Task: estimate the ωB97M-V//ωB97X-D3(BJ) result for the gas-phase EI fragmentation pathway MnO(OH) + e⁻ → [MnO]⁺ + OH + 2e⁻ (remark: not checked against measurements; spin-contaminated).
Answer: thermochemical onset at 0 K 12.23 eV

Task: estimate the HSE06 on r2SCAN+rVV10 geometries result for monoclinic P21/c HfO₂ with 9.38% cation-site Cd doping and 4.69% of O sites vacant for charge compensation (zero external stress, random alloy modelled by one Hf₂₉Cd₃O₆₁ SQS) (remark: not checked against measurements).
Answer: energy difference from the polar Pca2_1 phase, E − E(Pca2_1) -43.6 meV per formula unit

Task: estimate the PBEsol ΔSCF on r2SCAN+rVV10 geometries result for an N atom (in N2; bonded to N) of reacted N2O (split into N2 (on Ru) and O (on Ru)) on pristine Ru(0001) (coverage 0.99 × 10¹⁴ cm⁻²) (remark: other products may be lower).
Answer: N 1s core-level binding energy relative to EF (calibrated against one experimental peak) 398.69 eV

Q: What does PBEsol at r2SCAN's lattice give for a Si-on-Hf substitution (SiHf) in hafnium zirconate [Pc, no. 7] (C1-symmetric defect in the 0 charge state, polar orthorhombic host with alternating hafnium and zirconium (001) planes) (remark: the structure may be metastable in r2SCAN)?
A: The ⟨d(Si–O)⟩ over 3 O neighbors of the defect Si is 1.640 angstrom.

Q: What does ωB97X-D3(BJ) give for gaseous POI2 (name: diiodooxophosphorus)?
A: The harmonic frequency 1 of 6 (lowest to highest) is 83 cm^-1, the harmonic frequency 2 of 6 (lowest to highest) is 205 cm^-1, the harmonic frequency 3 of 6 (lowest to highest) is 234 cm^-1, the harmonic frequency 4 of 6 (lowest to highest) is 330 cm^-1, the harmonic frequency 5 of 6 (lowest to highest) is 424 cm^-1 and the harmonic frequency 6 of 6 (lowest to highest) is 1261 cm^-1.

Q: What does ωB97M-V//r2SCAN+rVV10 give for the reaction CH3* → CH3(g) (desorption of a radical) at a surface C atom on otherwise H-covered diamond(001)-2×1 (with an H-terminated C neighbour, 1.01 nm² supercell) (remark: not checked against measurements)?
A: The desorption energy is 4.24 eV.

Task: estimate the r2SCAN+rVV10 result for the reaction BCl* → B* + Cl* (decomposition of an adsorbed fragment; the group's Cl moves to a surface Si atom that is bonded to its site) bridging neighbouring atoms of two dimers in one row (Si and Si) on clean Si(001)-(2×1) apart from the reaction site (surface supercell of 2.36 nm²) (remark: this method missed its lab check on barriers; a state with two lone dangling bonds may have a lower, spin-polarized form; the surface rearranged as it relaxed).
Answer: reaction barrier 1.39 eV and reverse reaction barrier 1.22 eV

Task: estimate the BEEF-vdW on rescaled rev-vdW-DF2 geometries result for subsurface interstitial C under the Ru/Si-terminated CsCl-type RuSi(110) surface (C: 1.4 at./nm², strongest-binding site ≤ 2.15 Å deep) (remark: the same calculation in rev-vdW-DF2 missed its lab check on pure metals).
Answer: energy of absorption of carbon with respect to gaseous CH₄ minus 2 H₂ (negative when exothermic) 3.37 eV and energy relative to the adsorbed state C* 0.91 eV

Q: What does optB88-vdW//rev-vdW-DF2 give for the reaction CH2CH* → C2H2* + H* on Mo(111) (remark: not checked against measurements)?
A: The reaction energy E_rxn, non-interacting separate adsorbates is -0.65 eV.

Q: What does LAK give for an O vacancy in a TiN(001)/monoclinic HfO₂(010)/TiN(001) stack (2.2 angstrom from the electrode's outer atomic plane at interface no. 2, bonding partners 4 Hf and 1 Ti, 9.4×10¹³ per square centimetre) (remark: one site in one model)?
A: The defect-to-electrode electron transfer (Bader charge analysis) is 0.16.

Q: What does PBEsol give for B2 CuSc (r2SCAN-optimized geometry)?
A: The G/A (ballistic) across (001) is 0.701 ×10¹⁵ S/m², the G/A (ballistic) across (110) is 0.776 ×10¹⁵ S/m² and the G/A (ballistic) across (111) is 0.798 ×10¹⁵ S/m².

Q: What does B3LYP-D4/C-PCM give for the second intermediate in the aqueous cleavage of the Ge-O bond of Ge(OH)F2-OGe(OH)3 (a cluster model of GeO2) by H2O2 (keeping its O-O bond) (3 further explicit waters, etchant at 1 mol/L, associative path; at this point: adduct)?
A: The Ge(central)–O(leaving) bond length is 1.823 angstrom.